monoclinic hafnium oxide (P2$_1$/c), Lu$_\text{Hf}$-C$_\text{O}$ associate, charge 0, spin 1/2, on the O site with 3 Hf at a mean 2.08 Å, about C1 symmetry, nucleus: O with 3 Hf at 2.04 to 2.13 Å, 2.72 Å from the atom with the most spin
functional: hybrid DFT (HSE06)
¹⁷O HFC principal value A$_{ii}$ (lowest in magnitude): -4.82 MHz
oxygen-17 hyperfine interaction tensor eigenvalue with the middle absolute value: -5.16 MHz
¹⁷O principal hyperfine coupling constant (largest in magnitude): -17.7 MHz
core contribution to the ¹⁷O Fermi contact term: 3.23 MHz

α-alumina (R-3c), Zn$_\text{Al}$-N$_\text{O}$ associate, charge -1, spin 1/2, about C1 symmetry, nucleus: O with 3 Al at 1.81 to 1.91 Å and 1 Zn at 2.19 Å, 2.67 Å from the atom with the most spin
functional: hybrid DFT (HSE06)
¹⁷O HFC principal value A$_{ii}$ (lowest in magnitude): -6.30 MHz
oxygen-17 hyperfine interaction tensor eigenvalue with the middle absolute value: -6.46 MHz
¹⁷O principal hyperfine coupling constant (largest in magnitude): -18.4 MHz
core contribution to the ¹⁷O Fermi contact term: 2.90 MHz

monoclinic zirconia, Mn$_\text{Zr}$ defect, charge -1, spin 2, about C1 symmetry, nucleus: O with 3 Zr at 2.07 to 2.13 Å, 2.78 Å from the atom with the most spin
functional: hybrid DFT (HSE06)
¹⁷O HFC principal value A$_{ii}$ (lowest in magnitude): -0.89 MHz
oxygen-17 hyperfine interaction tensor eigenvalue with the middle absolute value: -0.93 MHz
¹⁷O principal hyperfine coupling constant (largest in magnitude): -3.58 MHz
core contribution to the ¹⁷O Fermi contact term: 0.35 MHz

quartz (silica) (P3$_2$21), Cu$_\text{i}$-Sn$_\text{Si}$ associate, charge +2, spin 1/2, about C1 symmetry, nucleus: O with 1 Si at 1.67 Å, 1 Cu at 1.87 Å and 1 Sn at 2.00 Å, 1.87 Å from the atom with the most spin
functional: hybrid DFT (HSE06)
¹⁷O HFC principal value A$_{ii}$ (lowest in magnitude): -21.3 MHz
oxygen-17 hyperfine interaction tensor eigenvalue with the middle absolute value: -21.6 MHz
¹⁷O principal hyperfine coupling constant (largest in magnitude): -55.9 MHz
core contribution to the ¹⁷O Fermi contact term: 8.24 MHz